{"formula": "Sc2InGaN4", "sg": "P2/m", "xc": "r2SCAN", "formation energy [eV per atom]": -1.1}
{"formula": "ordered Ge0.5Sn0.5S0.75Se0.25", "sg": "R3m, rhombohedral", "case": "+3.38% shear deformation between [1-100] and [0001]", "xc": "r2SCAN", "remark": "doubtful: it relaxed to a cell whose proportions differ from the given one's by over 8%", "strain-induced change in total energy [meV atom⁻¹]": 2.139, "τ [GPa]": 0.815}
{"formula": "Sr2AuGe", "sg": "Amm2", "xc": "HSE06", "DOS within ~0.2 eV of E_F [states/eV per atom]": 0.514, "mean Fermi velocity ⟨v_F⟩ [10⁵ m/s]": 4.034}
{"formula": "ordered TiPdCuIn0.5Al0.5", "sg": "P-4m2, tetragonal", "xc": "PBEsol", "remark": "without LO-TO splitting", "top zone-centre optical mode [cm^-1]": 302}
{"formula": "Ca3Al2GaSi2NbO14", "sg": "C2, monoclinic", "xc": "PBEsol", "isotropic shear modulus μ (Hill approximation) [GPa]": 41.89, "VRH-averaged elastic modulus E [GPa]": 111.3, "maximum zone-centre vibrational frequency of the computational cell [cm^-1]": 973.2, "energy of mixing ΔE_mix (reference states: Ca3Al3Si2NbO14 and Ca3Ga3Si2NbO14, both in space group P321) [meV atom⁻¹]": 0.448, "Hill-averaged Poisson ratio": 0.328, "polycrystalline P-wave velocity [km/s]": 6.620}
{"formula": "HgZn5S3Se3", "sg": "P3m1, trigonal", "xc": "r2SCAN", "V/N [Å³ per atom]": 22}
{"formula": "ordered In0.8Al0.2P0.6Sb0.4", "sg": "Imm2, orthorhombic", "xc": "HSE06", "computed minimum vertical band gap [eV]": 0.726}
{"formula": "Ge5SSe2Te2", "sg": "Cm", "xc": "HSE12s", "V/N [Å³ per atom]": 25}
{"formula": "In5N4P", "sg": "R3m, rhombohedral", "case": "at a pressure of 10 GPa", "xc": "HSE06", "DOS within ~0.2 eV of E_F [states/eV per atom]": 0.057}
{"formula": "W4S3Se5", "sg": "P3m1", "case": "-2.4% biaxial strain in the (0001) plane", "xc": "rVV10", "strain-induced change in total energy [meV atom⁻¹]": 17.70, "average of the two in-plane principal stresses (tension taken as positive) [GPa]": -6.056}
{"formula": "RhNiAg4", "sg": "Pmmm, orthorhombic", "case": "fixed RhPdAg4 cell", "xc": "PBEsol", "computed E_gap [eV]": 0.0}
{"formula": "ScIn3O6", "sg": "P-6m2, hexagonal", "xc": "PBEsol", "Debye temperature Θ_D from the average sound velocity [K]": 423.8}
{"formula": "KNa2AuSe2", "sg": "Pnnm", "xc": "N12", "formation energy [eV per atom]": -0.7}
{"formula": "AgAuAl2O4", "sg": "P-6m2", "case": "at 10 GPa", "xc": "HSE06", "computed minimum vertical band gap [eV]": 2.547}
{"formula": "CaMg2Cd2", "sg": "I4/mmm, tetragonal", "xc": "PBEsol", "DOS within ~0.2 eV of E_F [states/eV per atom]": 0.559}
{"formula": "MoV2C2", "sg": "R-3m, rhombohedral", "case": "fixed TiV2C2 cell", "xc": "PBEsol", "ρ_0λ along c [10⁻¹⁶ Ω m²]": 5.616}
{"formula": "K2SrGeCl6", "sg": "R3, rhombohedral", "xc": "BLYP", "remark": "doubtful", "hole eff. mass (directional harmonic avg.) [m₀]": 1.451}
{"formula": "Cs2BaCl2Br2", "sg": "I4/mmm, tetragonal", "xc": "rSCAN", "remark": "doubtful: it includes the strain energy of another functional's geometry", "formation energy [eV per atom]": -2.4}
{"formula": "MnAlO3", "sg": "R-3", "xc": "PBEsol", "remark": "not the ground state", "magnetization M [μB per atom]": 0.8}
{"formula": "ordered ZnZr0.5Ti0.5", "sg": "P4mm, tetragonal", "xc": "OFR2", "V/N [Å³ per atom]": 17}
{"formula": "W5Pb", "sg": "Cmmm, orthorhombic", "xc": "BEEF-vdW", "DOS within ~0.2 eV of E_F [states/eV per atom]": 0.786}
{"formula": "NbRuIrCo", "sg": "Pmmm, orthorhombic", "case": "at a pressure of 3 GPa", "xc": "HSE06", "computed E_gap [eV]": 0.0}
{"formula": "HfGa7", "sg": "Fm-3m, cubic", "xc": "r²SCAN+SOC", "V/N [Å³ per atom]": 17}
{"formula": "ordered K0.5Rb0.5NaS", "sg": "P4mm, tetragonal", "xc": "WC", "V/N [Å³ per atom]": 27}
{"formula": "ordered Ta0.75Nb0.25AsSe", "sg": "Pm, monoclinic", "xc": "HSE03", "computed E_gap [eV]": 0.0}
{"formula": "HfMgAl2", "sg": "P4/mmm, tetragonal", "case": "fixed HfZnAl2 cell", "xc": "HSE06", "DOS within ~0.2 eV of E_F [states/eV per atom]": 0.216, "mean Fermi velocity ⟨v_F⟩ [10⁵ m/s]": 9.136}
{"formula": "ordered Zr0.5Ti0.5NiGe2", "sg": "P4mm, tetragonal", "case": "at a pressure of 10 GPa", "xc": "rev-vdW-DF2", "V/N [Å³ per atom]": 14}
{"formula": "BaSe3", "sg": "P-421m, tetragonal", "case": "at a pressure of 1 GPa", "xc": "r2SCAN", "remark": "without LO-TO splitting", "top zone-centre optical mode [cm^-1]": 256}
{"formula": "SrAgSCl", "sg": "P4/nmm, tetragonal", "case": "ε = +2.4% along [001], all other strain components zero", "xc": "PBEsol", "remark": "doubtful", "average high-frequency dielectric constant": 5.886, "directionally averaged long-wavelength refractive index": 2.426}
{"formula": "Zn5S4Te", "sg": "P3m1", "case": "-2% uniaxial strain along [1-100]", "xc": "PBEsol", "V/N [Å³ per atom]": 21}
{"formula": "AgIn3Sb2Te2", "sg": "P-4m2", "case": "+2% biaxial strain in the (001) plane", "xc": "PBEsol", "V/N [Å³ per atom]": 34}
{"formula": "Ga3BP4", "sg": "Pmm2, orthorhombic", "xc": "r2SCAN", "hole eff. mass (directional harmonic avg.) [m₀]": 0.241}